Simulation summary

At the HSE level, an In substitutional on Ti in β-Ti3Au (1 out of 24) shows a substitution energy of 0.70 eV.
At the MS2 level, a Sn substitutional on Mg in BaMg2Ge2 (I4/mmm, no. 139) (1 out of 10) (remark: doubtful: it includes the strain energy of another functional's geometry) shows a substitution energy of 0.54 eV.
At the r2SCAN+SOC level, a Cd substitutional on Au (10-fold site) in PdAu6 (P4/mmm, no. 123) (1 out of 24) (remark: doubtful: it includes the strain energy of another functional's geometry) shows a substitution energy of -0.78 eV.
At the MS-PBEl level, a Sn substitutional on Ag (site 1 of 2) in Ag3PSe4 (Pmn2_1, no. 31) (1 out of 12) (remark: doubtful: it includes the strain energy of another functional's geometry) shows a substitution energy of 0.29 eV.